Formula; Space group; Case; Method; Remark; Lattice contribution to the thermal conductivity along a within one grain of size 100 nm [W/m·K]; Grain-interior phonon thermal conductivity parallel to b at 100 nm grain size [W/m·K]; κL along c in a single 100 nm grain [W/m·K]
Zr2Te; Pnma; at 300 K; DFT (r2SCAN); "metallic, and in good metals electrons carry most of the heat; the lattice part leaves out scattering by electrons, so may be too high"; 2.0; 3.9; 2.5
Rb2Zr(IO3)6; R-3; at 600 K; DFT (r2SCAN); -; 0.81; 0.81; 0.79
Cu2NiSnO4; P2/m; at 600 K; r2SCAN+U; -; 3.9; 4.4; 7.2
SiTe2; P21/c; at 600 K; r2SCAN+rVV10; -; 0.28; 0.72; 0.86
Sr3BiN; P63/mmc; at 600 K; r2SCAN+rVV10; -; 0.72; 0.72; 2.8
LaHfNbO6; P-31c; at 600 K; DFT (r2SCAN); -; 2.0; 2.0; 1.5
Ba2CaP2; P21/c; at 600 K; r2SCAN+rVV10; -; 0.50; 0.61; 0.58
InSnTe; R-3m; at 600 K; r2SCAN+rVV10; -; 1.7; 1.7; 0.34
Bi3FeO7; P21; at 300 K; r2SCAN+U; -; 1.4; 1.7; 1.2
La2FeCrO6; P21/c; at 600 K; r2SCAN+U; -; 2.2; 2.0; 2.0
FeSc(AsO4)2; I-4m2; at 300 K; r2SCAN+U; -; 2.8; 2.8; 3.1
TiP2S8; P-4n2; at 600 K; r2SCAN+rVV10; -; 0.90; 0.90; 0.46
SnGe2As3; C2/m; at 600 K; r2SCAN+rVV10; -; 1.1; 6.4; 1.5
Pb2TeO5; C2/c; at 300 K; DFT (r2SCAN); -; 1.1; 1.1; 1.7
BaCr2O4; Pmmn; at 300 K; r2SCAN+U; -; 14; 4.0; 15
farringtonite-type MgCo2(PO4)2; -; at 300 K; r2SCAN+U; -; 4.4; 2.8; 4.0
Sr3Pd2O6; C2/c; at 300 K; DFT (r2SCAN); -; 4.0; 2.6; 4.2
calcium selenate; I41/a; at 600 K; DFT (r2SCAN); -; 2.3; 2.3; 1.8
SrAl2SiO3N2; P212121; at 300 K; DFT (r2SCAN); -; 2.6; 2.6; 1.9
Ca3Zn2P4; C2/m; at 600 K; DFT (r2SCAN); -; 1.4; 2.1; 1.4
Ag2FeScO4; P-3m1; at 600 K; r2SCAN+U; -; 6.1; 6.1; 6.7
NaGe2VO6; C2/c; at 300 K; r2SCAN+U; -; 3.0; 3.2; 4.8
beta-Na2CuP2O7; -; at 300 K; DFT (r2SCAN); -; 1.4; 1.2; 1.6
RbCrSe2; R3m; at 300 K; DFT (r2SCAN); -; 4.0; 4.0; 1.6